B2GP-PLYP-D3(BJ)//ωB97X-D3(BJ) run on gaseous CoCp(CO)(py), name: carbonyl(cyclopentadienyl)(pyridine)cobalt (remark: not checked against measurements; spin-contaminated) finished: anion vertical detachment energy = 0.57 eV
r²SCAN-D4//ωB97X-D3(BJ) run on gaseous PdCp2, name: bis(cyclopentadienyl)palladium (remark: not checked against measurements; lacks the spin-orbit correction) finished: anion vertical detachment energy (the anion is rearranged) = 1.87 eV
CCSD(T)//ωB97X-D3(BJ) run on gaseous ZnMe2(NCMe), name: (acetonitrile)dimethylzinc (remark: not checked against measurements; the ion is at best metastable) finished: anion vertical detachment energy = 1.20 eV
CCSD(T)//ωB97X-D3(BJ) run on gaseous 1,2,4,5-C6H2F4, name: 1,2,4,5-tetrafluorobenzene (remark: not checked against measurements; the ion is at best metastable) finished: anion vertical detachment energy = 0.23 eV